B3 O8 Ti2 in C2 / r²SCAN+U / calculated band gap: 1.05 eV